{"formula": "Sc3GaO", "sg": "Cmcm, orthorhombic", "case": "(110) face, 6.4 Å thick film", "xc": "GAM", "work function [eV]": 3.06}
{"formula": "BaIrNiZn", "sg": "R3m, rhombohedral", "case": "(11-20) face, 8.5 Å thick film", "xc": "GGA-PBEsol", "work function [eV]": 3.44}
{"formula": "ordered Ni2Ge0.5Si0.5", "sg": "Pmn21, orthorhombic", "case": "(100) face, 7.5 Å thick film", "xc": "EV93", "work function [eV]": 4.38}
{"formula": "SrMg3La2", "sg": "P4/mmm, tetragonal", "case": "(110) face, 11.3 Å thick film", "xc": "HSE", "work function [eV]": 3.00}
{"formula": "CrAg8", "sg": "I4/mmm, tetragonal", "case": "(001) face, 8.1 Å thick film", "xc": "GGA-PBEsol", "work function [eV]": 4.31}
{"formula": "Ti5WRu4", "sg": "P4/mmm", "case": "(101) surface, 9.0 Å film", "xc": "GGA-PBEsol", "work function [eV]": 3.79}
{"formula": "Ni3Al", "sg": "Pmmn", "case": "(100) surface, 8.1 Å film", "xc": "GGA-PBEsol", "work function [eV]": 5.04}
{"formula": "Nb8Ru", "sg": "I4/mmm, tetragonal", "case": "(101) face, 6.1 Å thick film", "xc": "r²SCAN", "work function [eV]": 3.61}
{"formula": "FeIr2Pd", "sg": "R3m, rhombohedral", "case": "(11-20) face, 8.1 Å thick film", "xc": "r²SCAN", "work function [eV]": 4.67}
{"formula": "VPd5Cu4", "sg": "P4/mmm", "case": "(110) surface, 8.5 Å film", "xc": "r²SCAN", "work function [eV]": 4.83}
{"formula": "La3GeN", "case": "(100) slab, ~10 Å thick, indexed on the ordered crystal's axes, outermost La replaced by Ce", "xc": "GGA-PBEsol", "work function [eV]": 2.22}
{"formula": "Au6In2Sn", "sg": "C2/m, monoclinic", "case": "(010) face, 8.0 Å thick film", "xc": "GGA-PBEsol", "work function [eV]": 4.71}
{"formula": "La4ZnAl2", "sg": "R-3m", "case": "(10-11) surface, 4.5 Å film", "xc": "rev-vdW-DF2", "work function [eV]": 2.68}
{"formula": "In2Po5", "case": "Sn substituting for In in a sheet, 1 in 10", "xc": "r²SCAN", "work function [eV]": 4.17}
{"formula": "CoRe2O8", "sg": "P-3m1, trigonal", "case": "two-dimensional (2D) nanosheet, layer number N = 1", "xc": "r²SCAN+rVV10", "work function [eV]": 6.72}
{"formula": "GeTe2", "sg": "I-42d", "case": "(110) surface, 12.3 Å film", "xc": "DFT-LDA", "remark": "doubtful", "work function [eV]": 4.97}
{"formula": "ZrNiGa", "sg": "P-62m, hexagonal", "case": "(10-10) face, 11.8 Å thick film", "xc": "r²SCAN", "work function [eV]": 3.82}
{"formula": "GdFe2B2", "sg": "I4/mmm, tetragonal", "case": "(100) face, 5.4 Å thick film", "xc": "r²SCAN", "work function [eV]": 3.96}
{"formula": "Pd5Cu4", "sg": "I4/mmm, tetragonal", "case": "(110) face, 11.4 Å thick film", "xc": "GGA-PBEsol", "work function [eV]": 5.10}
{"formula": "Ni6Zn2N", "sg": "Fm-3m", "case": "(111) surface, 12.5 Å film", "xc": "GGA-PBEsol", "work function [eV]": 5.33}
{"formula": "Ta3Pt4", "sg": "I4/mmm, tetragonal", "case": "(110) face, 11.9 Å thick film", "xc": "optPBE-vdW", "work function [eV]": 4.98}
{"formula": "Sc5IrZn4", "sg": "P4/mmm, tetragonal", "case": "(101) face, 12.8 Å thick film", "xc": "BEEF-vdW", "work function [eV]": 3.64}
{"formula": "palladium monotelluride (PdTe)", "case": "(11-20) slab, approx. thickness 10 Å, Fe instead of the outermost Pd", "xc": "DFT-LDA", "work function [eV]": 4.62}
{"formula": "Nb2CuCS2", "sg": "P3m1", "case": "(11-20) surface, 10.0 Å film", "xc": "vdW-DF3-opt1", "work function [eV]": 4.70}
{"formula": "YScSi", "sg": "I4/mmm", "case": "(100) surface, 8.3 Å film", "xc": "r²SCAN", "work function [eV]": 3.28}
{"formula": "CaNi2In2", "sg": "C2/m, monoclinic", "case": "(001) face, 9.7 Å thick film", "xc": "HSE", "work function [eV]": 3.92}
{"formula": "Fe3Co2Ni2", "sg": "R3m, rhombohedral", "case": "(11-20) face, 4.9 Å thick film", "xc": "r²SCAN", "work function [eV]": 4.21}
{"formula": "LaRhNiSi2", "sg": "P4/nmm, tetragonal", "case": "(100) face, 8.2 Å thick film", "xc": "r²SCAN", "work function [eV]": 3.94}
{"formula": "Ca3CuN2O", "sg": "P4/mmm, tetragonal", "case": "(110) face, 4.9 Å thick film", "xc": "r²SCAN", "work function [eV]": 3.24}
{"formula": "HfZrS2Te2", "sg": "P2/m, monoclinic", "case": "two-dimensional (2D) nanosheet, thickness of 2 layers", "xc": "optB88-vdW", "work function [eV]": 5.20}
{"formula": "TiPdNiSn", "sg": "F-43m, cubic", "case": "(110) face, 11.0 Å thick film", "xc": "DFT-LDA", "work function [eV]": 4.69}
{"formula": "BaCuSnSb", "sg": "Cmcm, orthorhombic", "case": "(100) face, 11.8 Å thick film", "xc": "HSE", "work function [eV]": 3.33}